Relaxed structures from a DFT study of B on Al's site at the Al core of the 90° Shockley partial in AlAs (F-43m)

They can include metastable forms and reference structures, such as a clean host or a free molecule. Learned potentials proposed many of the starting structures, and made any amorphous part.

The defect in the dipole's cell (Al287As288B, charge +2), relaxed in r2SCAN:
576
Lattice="19.6482 -19.728 0.0167 22.0094 19.728 -0.0284 0 0 16.0645" pbc="T T T"
As 20.436 -16.857 0.017
Al 22.729 -16.02 0.026
As 15.682 -13.56 0.016
As 22.629 -13.56 0.015
Al 18.009 -12.738 0.014
Al 24.912 -12.695 0.009
As 10.991 -10.273 0.029
As 17.98 -10.273 0.005
Al 20.302 -9.453 0.004
Al 13.324 -9.435 0.006
Al 29.541 -6.214 0.016
Al 8.624 -6.116 0.03
As 29.609 -3.746 0.013
As 8.542 -3.646 0.036
Al 3.821 -2.865 0.022
Al 1.128 0.417 0.023
As 35.48 2.829 0.012
As 7.596 2.879 0.001
Al 37.807 3.705 -0.008
As 30.65 6.114 0.04
As 16.747 6.197 -0.003
As 23.633 6.175 -0.007
Al 19.046 7.005 -0.008
Al 25.965 6.991 0.003
Al 32.989 6.965 0.008
As 19.066 9.454 0.002
As 26.004 9.456 0.002
Al 14.454 10.214 0.022
Al 21.368 10.285 -0.006
Al 28.332 10.282 0.016
As 21.328 12.743 -0.007
As 28.313 12.753 0.002
Al 16.725 13.481 -0.005
Al 23.637 13.568 -0.007
As 23.521 16.028 -0.016
Al 18.896 16.829 -0.02
As 3.477 -0.414 0.082
Al 7.93 0.418 0.055
Al 30.634 3.632 0.098
As 14.434 12.66 0.069
Al 31.928 -3.019 0.229
Al 13.969 0.604 0.214
As 32.485 -0.611 0.746
Al 11.619 0.617 1.261
As 12.242 -3.547 1.83
As 34.79 -0.618 1.752
Al 12.186 -6.047 1.946
As 28.843 -0.472 1.936
Al 24.373 0.431 1.921
As 10.959 2.929 1.901
Al 13.219 3.804 1.942
Al 8.709 7.002 1.936
As 16.985 -16.844 2.021
Al 19.298 -16.016 2.029
As 19.175 -13.559 2.023
As 26.061 -13.525 1.998
Al 14.48 -12.765 2.026
Al 21.484 -12.735 2.022
As 14.476 -10.281 2.019
As 21.451 -10.276 2.013
As 28.338 -10.285 1.984
Al 16.815 -9.458 2.015
Al 30.65 -9.523 1.999
Al 9.83 -9.405 2.039
Al 23.755 -9.445 2.011
As 30.646 -7.09 2.008
As 16.86 -6.987 2.009
As 23.788 -6.987 2.004
As 9.847 -6.908 2.03
Al 19.197 -6.168 2.005
Al 26.097 -6.179 2.002
As 5.044 -3.671 2.035
As 19.334 -3.703 1.998
As 26.194 -3.717 1.994
Al 35.158 -3.051 2.018
Al 21.674 -2.863 1.991
Al 28.503 -2.932 2.011
Al 14.688 -2.829 1.961
As 15.278 -0.436 2
As 22.022 -0.411 1.96
Al 17.548 0.415 1.993
Al 39.347 0.432 1.98
As 4.22 2.863 2.014
As 17.764 2.871 1.984
As 24.688 2.88 1.984
Al 34.202 3.583 2.024
Al 20.07 3.711 1.993
Al 27.058 3.684 1.999
Al 6.47 3.759 1.984
As 34.15 6.08 2.008
As 13.291 6.233 1.99
As 20.176 6.166 1.999
As 27.139 6.152 2.008
Al 15.6 6.994 2.002
Al 22.487 7.004 2.002
As 15.613 9.434 2.025
As 29.516 9.448 2.025
As 22.523 9.464 2.004
Al 17.911 10.257 2.01
Al 24.842 10.291 2.008
As 17.874 12.709 2.014
As 24.818 12.756 2.003
Al 20.166 13.55 2.003
Al 27.138 13.592 2.011
As 20.051 16.009 1.991
Al 22.34 16.851 1.993
As 22.028 19.308 2.005
Al 32.938 -6.309 2.119
Al 7.366 -2.8 2.075
Al 4.675 0.424 2.073
Al 29.486 6.961 2.051
As 7.071 -0.349 2.209
As 31.764 2.782 2.155
As 32.897 -3.873 2.265
Al 31.077 0.412 2.474
As 11.77 -0.381 3.615
Al 11.192 -2.763 3.914
As 38.14 -0.422 3.93
Al 14.065 0.417 3.912
Al 27.695 0.417 3.895
Al 35.755 0.417 3.891
As 14.322 2.874 3.93
Al 9.843 3.811 3.913
As 9.853 6.245 3.946
As 20.452 -16.855 4.037
Al 22.747 -16.025 4.042
As 15.679 -13.564 4.031
As 22.633 -13.57 4.029
Al 18.007 -12.742 4.029
Al 24.925 -12.737 4.021
As 10.991 -10.275 4.04
As 17.98 -10.278 4.023
As 24.886 -10.288 4.015
Al 20.302 -9.457 4.021
Al 27.189 -9.495 3.997
Al 13.313 -9.401 4.015
As 27.188 -7.055 4.006
As 20.342 -6.993 4.014
As 13.334 -6.902 3.988
Al 29.503 -6.34 4.016
Al 22.659 -6.163 4.011
Al 15.7 -6.144 4.011
Al 8.688 -6.021 4.04
As 29.494 -3.92 4.002
As 36.295 -3.771 4.049
As 15.809 -3.676 4
As 22.784 -3.701 4.003
As 8.725 -3.504 4.047
Al 3.816 -2.873 4.038
Al 18.193 -2.87 4.002
Al 25.103 -2.876 4
As 18.603 -0.427 4.023
As 25.388 -0.419 3.972
Al 1.169 0.423 4.023
Al 20.938 0.424 4.002
As 28.208 2.841 4.031
As 21.2 2.878 4.001
As 35.46 2.858 4.012
As 7.563 3.002 4.009
Al 16.623 3.7 3.975
Al 23.534 3.715 3.997
Al 37.804 3.701 3.995
As 16.722 6.152 4.005
As 23.644 6.178 4.006
Al 12.15 7.029 3.986
Al 19.028 6.98 4.003
Al 25.977 7.003 4.013
Al 32.99 6.958 4.022
As 19.058 9.434 4.013
As 12.151 9.46 4.008
As 26.023 9.475 4.013
Al 14.467 10.213 4.039
Al 21.361 10.274 4.012
Al 28.355 10.317 4.024
As 21.326 12.734 4.01
As 28.366 12.806 4.013
Al 16.73 13.501 4.031
Al 23.634 13.562 4.009
As 23.519 16.022 4.002
Al 18.894 16.852 3.99
As 3.512 -0.415 4.062
As 30.646 6.11 4.084
As 14.454 12.646 4.087
Al 30.621 3.627 4.151
Al 31.705 -3.045 4.266
Al 8.054 0.61 4.31
As 31.187 -0.625 4.801
Al 10.409 0.677 5.336
As 28.873 -0.621 5.774
As 34.815 -0.482 5.927
Al 39.33 0.423 5.949
As 10.965 2.992 5.911
Al 13.238 3.77 5.903
As 16.97 -16.852 6.033
Al 19.292 -16.027 6.044
As 19.171 -13.567 6.04
As 26.067 -13.521 6.044
Al 14.511 -12.717 6.037
Al 21.483 -12.746 6.038
As 21.447 -10.287 6.03
As 28.339 -10.266 6.011
As 14.486 -10.24 6.026
Al 23.753 -9.462 6.024
Al 30.65 -9.498 6.036
Al 9.829 -9.409 6.049
Al 16.824 -9.442 6.028
As 30.646 -7.062 6.047
As 16.863 -6.977 6.018
As 23.777 -7.007 6.02
As 9.844 -6.911 6.046
Al 19.201 -6.165 6.021
Al 26.087 -6.217 6.017
Al 12.187 -6.071 6.021
As 26.159 -3.764 6.014
As 5.034 -3.696 6.038
As 19.333 -3.702 6.012
As 12.246 -3.572 6.016
Al 28.469 -3.042 6
Al 14.665 -2.877 6.029
Al 21.675 -2.865 6.013
Al 35.134 -2.946 6.037
Al 7.352 -2.831 6.045
As 15.064 -0.424 5.99
As 22.009 -0.414 6.027
Al 17.451 0.422 6.003
Al 24.339 0.442 6.003
As 4.233 2.872 6.041
As 17.725 2.869 5.998
As 24.667 2.889 6.015
Al 20.055 3.703 6.004
Al 27.026 3.706 6.017
Al 6.491 3.764 6.035
As 13.291 6.203 5.984
As 20.165 6.16 6.013
As 27.128 6.17 6.028
As 34.197 6.162 6.029
Al 8.709 7.024 5.966
Al 15.597 6.987 6.009
Al 22.483 6.994 6.014
As 15.613 9.426 6.045
As 22.52 9.455 6.019
As 29.51 9.465 6.041
Al 17.915 10.243 6.022
Al 24.84 10.281 6.021
As 17.887 12.692 6.026
As 24.813 12.744 6.017
Al 20.17 13.557 6.016
Al 27.133 13.573 6.017
As 20.056 16.02 6.001
Al 22.348 16.86 6.009
As 22.047 19.32 5.998
Al 32.948 -6.298 6.106
Al 4.553 0.42 6.116
Al 34.279 3.696 6.054
Al 29.472 6.984 6.068
As 32.915 -3.858 6.194
As 6.858 -0.419 6.197
As 31.945 2.834 6.173
Al 32.599 0.454 6.486
As 10.586 -0.322 7.766
As 25.55 -0.418 7.946
Al 27.938 0.421 7.91
Al 35.973 0.397 7.888
Al 9.848 3.822 7.91
As 15.681 -13.556 8.046
As 22.641 -13.564 8.048
Al 18.008 -12.735 8.046
Al 24.927 -12.706 8.044
As 17.979 -10.271 8.039
As 24.903 -10.257 8.035
Al 20.302 -9.453 8.036
Al 27.209 -9.454 8.023
Al 13.318 -9.419 8.043
As 20.342 -6.989 8.03
As 27.233 -7.001 8.029
As 13.351 -6.932 8.029
Al 15.711 -6.162 8.032
Al 22.662 -6.163 8.028
As 36.288 -3.797 8.024
As 15.837 -3.695 8.025
As 22.793 -3.698 8.021
As 29.61 -3.749 8.045
Al 18.204 -2.88 8.024
Al 25.117 -2.866 8.015
Al 10.899 -2.792 7.977
As 18.511 -0.425 8.032
As 38.28 -0.434 7.98
Al 20.862 0.425 8.017
Al 14.336 0.634 8.002
As 35.479 2.831 8.044
As 7.636 2.881 8.023
As 21.173 2.874 8.018
As 28.239 2.86 8.001
As 14.3 3.018 7.987
Al 16.656 3.743 8.009
Al 23.514 3.717 8.02
Al 37.805 3.709 8.023
As 9.851 6.245 7.979
As 16.725 6.181 8.024
As 23.628 6.175 8.028
Al 12.159 6.997 7.996
Al 19.037 6.992 8.024
Al 25.963 6.994 8.037
Al 32.989 6.969 8.04
As 12.159 9.428 8.016
As 19.062 9.445 8.034
As 26.005 9.461 8.035
Al 21.367 10.282 8.027
Al 28.334 10.289 8.049
As 21.333 12.743 8.026
As 28.321 12.763 8.035
Al 16.728 13.484 8.028
Al 23.643 13.573 8.026
As 23.539 16.035 8.017
Al 18.896 16.829 8.012
As 20.455 -16.854 8.055
Al 22.752 -16.023 8.062
As 10.988 -10.267 8.061
Al 29.543 -6.217 8.05
Al 8.633 -6.108 8.059
As 8.568 -3.632 8.068
Al 3.844 -2.855 8.059
Al 1.153 0.422 8.072
Al 8.079 0.437 8.132
Al 30.635 3.633 8.131
As 30.65 6.116 8.073
Al 14.462 10.223 8.054
As 14.436 12.666 8.103
As 3.518 -0.403 8.158
Al 31.928 -3.02 8.261
As 32.485 -0.612 8.777
As 34.788 -0.619 9.783
Al 10.96 0.668 9.929
As 16.987 -16.843 10.05
As 26.074 -13.539 10.04
Al 21.486 -12.735 10.05
As 14.475 -10.278 10.049
As 21.453 -10.277 10.042
As 28.339 -10.273 10.03
Al 16.813 -9.455 10.049
Al 30.655 -9.524 10.039
Al 23.759 -9.448 10.041
As 30.648 -7.091 10.044
As 16.857 -6.982 10.047
As 23.791 -6.992 10.034
Al 19.197 -6.169 10.038
Al 26.1 -6.184 10.032
Al 12.175 -6.062 10.023
As 19.329 -3.703 10.036
As 26.198 -3.722 10.025
As 12.219 -3.549 9.972
Al 35.158 -3.051 10.05
Al 14.646 -2.872 10.005
Al 21.672 -2.867 10.025
Al 28.506 -2.934 10.043
As 28.85 -0.475 9.969
As 22.001 -0.414 10.004
Al 17.399 0.424 10.038
Al 24.361 0.429 9.957
Al 39.338 0.433 10.006
As 17.713 2.868 10.025
As 24.683 2.877 10.015
As 10.903 3.057 9.981
Al 6.513 3.743 10.031
Al 20.045 3.703 10.025
Al 27.055 3.681 10.03
Al 13.224 3.787 10.047
As 34.149 6.081 10.039
As 13.279 6.214 10.025
As 20.159 6.16 10.035
As 27.136 6.15 10.039
Al 8.707 7.02 9.998
Al 15.593 6.982 10.04
Al 22.478 7.001 10.035
As 22.522 9.464 10.038
Al 17.907 10.249 10.043
Al 24.843 10.297 10.041
As 17.873 12.703 10.046
As 24.828 12.767 10.036
Al 20.164 13.547 10.034
Al 27.152 13.61 10.044
As 20.052 16.006 10.021
Al 22.341 16.85 10.021
As 22.013 19.304 10.024
Al 19.3 -16.014 10.057
As 19.177 -13.558 10.052
Al 14.479 -12.764 10.055
Al 9.827 -9.41 10.073
As 9.837 -6.912 10.068
As 5.076 -3.642 10.071
Al 7.404 -2.757 10.115
As 14.982 -0.411 10.07
Al 4.768 0.441 10.136
As 4.255 2.869 10.053
Al 34.201 3.584 10.055
Al 29.484 6.959 10.084
As 15.608 9.423 10.058
As 29.513 9.447 10.058
Al 32.939 -6.309 10.153
As 31.766 2.782 10.186
As 32.897 -3.873 10.297
As 7.25 -0.284 10.334
Al 31.082 0.411 10.507
Al 27.699 0.416 11.923
Al 35.75 0.416 11.921
As 24.885 -10.288 12.046
Al 20.303 -9.459 12.049
Al 27.186 -9.489 12.039
As 27.187 -7.052 12.042
As 20.346 -6.997 12.042
As 13.34 -6.918 12.038
Al 22.662 -6.166 12.04
Al 15.697 -6.132 12.049
As 29.495 -3.92 12.035
As 15.794 -3.654 12.044
As 22.787 -3.705 12.031
Al 18.179 -2.869 12.036
Al 25.106 -2.879 12.028
Al 11.106 -2.761 12.044
As 3.492 -0.415 12.05
As 25.393 -0.423 11.996
As 38.133 -0.424 11.956
Al 1.155 0.426 12.031
Al 20.866 0.423 12.02
As 14.305 2.88 12.021
As 21.182 2.872 12.026
As 35.458 2.857 12.043
Al 16.617 3.701 12.044
Al 23.523 3.709 12.023
Al 37.801 3.699 12.023
As 16.706 6.149 12.048
As 23.637 6.172 12.036
As 9.852 6.267 12.017
Al 12.156 7.016 12.046
Al 19.018 6.976 12.044
Al 25.971 6.998 12.043
As 12.154 9.448 12.045
As 19.052 9.429 12.047
As 26.018 9.47 12.045
Al 21.357 10.271 12.046
As 21.324 12.731 12.042
As 28.356 12.798 12.05
Al 23.632 13.562 12.041
As 23.518 16.021 12.03
Al 18.892 16.849 12.019
As 20.454 -16.852 12.061
Al 22.749 -16.018 12.069
As 15.679 -13.566 12.058
As 22.63 -13.565 12.058
Al 18.006 -12.743 12.058
Al 24.923 -12.736 12.053
As 10.99 -10.279 12.073
As 17.981 -10.28 12.052
Al 13.316 -9.414 12.052
Al 29.504 -6.339 12.051
Al 8.678 -6.043 12.086
As 36.294 -3.775 12.079
As 8.686 -3.53 12.106
Al 3.814 -2.869 12.066
As 18.488 -0.415 12.055
As 11.52 -0.279 12.114
Al 13.923 0.46 12.128
As 28.208 2.839 12.06
As 7.58 2.988 12.081
Al 9.83 3.847 12.063
As 30.645 6.108 12.115
Al 32.99 6.955 12.055
Al 14.467 10.206 12.076
Al 28.349 10.31 12.058
As 14.454 12.64 12.12
Al 16.728 13.496 12.063
Al 30.621 3.625 12.182
Al 31.706 -3.045 12.299
Al 8.279 0.682 12.596
As 31.189 -0.625 12.834
B 10.291 0.695 13.552
As 28.874 -0.619 13.805
As 10.897 2.723 13.94
As 16.869 -6.978 14.044
Al 19.205 -6.165 14.047
As 26.159 -3.761 14.046
As 19.335 -3.703 14.034
Al 28.469 -3.04 14.032
Al 21.675 -2.867 14.037
As 34.817 -0.482 13.961
As 22 -0.415 14.021
Al 24.333 0.441 14.015
Al 39.322 0.42 13.973
As 17.735 2.861 14.04
As 24.665 2.887 14.039
Al 13.179 3.659 14.036
Al 20.055 3.697 14.037
Al 27.024 3.704 14.044
As 13.252 6.122 14.033
As 20.165 6.156 14.047
Al 8.699 7.031 14.032
Al 22.481 6.991 14.046
As 24.804 12.738 14.049
Al 20.163 13.55 14.047
As 20.05 16.014 14.031
Al 22.34 16.856 14.036
As 22.036 19.317 14.011
As 16.965 -16.854 14.061
Al 19.286 -16.027 14.068
As 19.167 -13.568 14.068
As 26.055 -13.513 14.078
Al 14.515 -12.727 14.069
Al 21.478 -12.745 14.068
As 14.492 -10.255 14.057
As 21.444 -10.286 14.06
As 28.336 -10.26 14.053
Al 23.749 -9.459 14.054
Al 30.648 -9.501 14.071
Al 9.828 -9.417 14.084
Al 16.827 -9.444 14.057
As 30.645 -7.064 14.079
As 23.776 -7.005 14.051
As 9.843 -6.922 14.086
Al 32.948 -6.299 14.139
Al 26.085 -6.212 14.051
Al 12.187 -6.083 14.064
As 5.009 -3.707 14.071
As 12.254 -3.589 14.056
Al 35.134 -2.947 14.069
Al 7.315 -2.825 14.096
Al 14.659 -2.812 14.078
Al 4.499 0.429 14.098
Al 17.35 0.42 14.077
As 4.215 2.883 14.07
Al 34.279 3.694 14.086
Al 6.476 3.773 14.089
As 27.126 6.167 14.058
As 34.198 6.158 14.061
Al 15.562 6.945 14.061
Al 29.471 6.98 14.099
As 15.597 9.396 14.08
As 22.517 9.451 14.051
As 29.508 9.46 14.072
Al 17.9 10.228 14.057
Al 24.836 10.276 14.053
As 17.879 12.68 14.058
Al 27.123 13.565 14.054
As 32.915 -3.86 14.227
As 6.772 -0.424 14.162
As 14.96 -0.36 14.174
As 31.945 2.832 14.206
Al 32.601 0.454 14.521
As 10.201 -0.303 15.49
Al 10.836 -2.717 15.909
Al 27.935 0.422 15.938
Al 35.977 0.396 15.922
As 13.368 -6.956 16.048
As 15.849 -3.697 16.042
As 22.791 -3.695 16.049
Al 18.21 -2.875 16.048
Al 25.115 -2.862 16.046
As 18.569 -0.43 16.02
As 25.546 -0.415 15.966
As 38.287 -0.434 16.015
Al 20.892 0.425 16.023
As 21.19 2.875 16.046
As 28.237 2.861 16.031
As 14.394 3 16.035
Al 9.858 3.718 15.956
Al 23.523 3.717 16.049
Al 16.677 3.762 16.046
As 9.851 6.171 15.996
Al 12.144 6.979 16.034
As 12.152 9.416 16.046
As 24.896 -10.247 16.066
Al 27.203 -9.444 16.058
As 20.342 -6.989 16.06
As 27.229 -6.993 16.063
Al 15.719 -6.157 16.055
Al 22.661 -6.16 16.059
As 36.287 -3.798 16.057
